{"formula": "indium sulfide InS", "sg": "P6₃/mmc, no. 194", "case": "sheet, number of layers: 2", "xc": "r²SCAN+D3(BJ)", "cleaving energy [J/m²]": 0.26}
{"formula": "sodium lithium niobium oxide Na₃LiNb₄O₁₂", "sg": "R3, no. 146", "xc": "DFT (PBEsol)", "calculated band-gap energy [eV]": 2.91}
{"formula": "indium gallium antimonide In₅GaSb₆", "sg": "Cm, no. 8", "xc": "r²SCANh", "calculated band-gap energy [eV]": 0.35}
{"formula": "niobium nitride NbN", "sg": "I4₁md, no. 109", "case": "(1 1 0) facet, 5.1 Å thin film", "xc": "PET-OMat-S (machine-learned potential)", "γ_surf [J/m²]": 2.53}
{"formula": "K8SnSi3O12", "sg": "Pm", "xc": "DFT-LDA", "heat of formation [eV atom⁻¹]": -2.41}
{"formula": "titanium silicide TiSi", "case": "(100) film, roughly 11 Å in thickness, outermost Ti sites occupied by Zr", "xc": "DFT (PBEsol)", "vacuum work function [eV]": 3.51}
{"formula": "Co-Cu compound CoCu", "sg": "C2/m, no. 12", "xc": "AM05", "density of states N(E) averaged over approximately EF ± 0.2 eV [states/eV per atom]": 0.847, "average electron speed at the Fermi level [10⁵ m/s]": 3.004, "near-EF spin polarization [%]": -60.08, "largest local spin magnetic moment μ_spin [μB]": 1.496}
{"formula": "sulvanite Cu3VS4", "sg": "P-43m", "xc": "DFT (PBEsol)", "directionally averaged hole effective mass (harmonic mean) [m_0]": 0.698}
{"formula": "magnesium tin nitride MgSnN₂", "sg": "R3m, no. 160", "case": "V_N (q = 0) (next to 3 Mg and 1 Sn), pure-element reservoirs, 28-atom supercell", "xc": "DFT (PBEsol)", "E_form [eV]": 0.77}
{"formula": "zinc-blende CdSe", "sg": "F-43m, no. 216", "case": "(1 1 0) facet, 11.0 Å thin film", "xc": "revPBE", "CBM depth below vacuum [eV]": 4.32, "experimental value": "CdSe (P63mc): electron affinity = 4.95 eV (approximate value)"}
{"formula": "CdCl2-type CdBr2", "sg": "R-3m", "xc": "PBE0@PBE", "calculated band-gap energy [eV]": 4.59, "experimental value": "band gap = 4.5 eV"}
{"formula": "hafnium titanium silicide HfTi₃Si₄", "sg": "Pm, no. 6", "case": "Ta_Hf, 1 in every 4 substituted", "xc": "AM05", "density of states N(E) averaged over approximately EF ± 0.4 eV [states/eV per atom]": 0.378}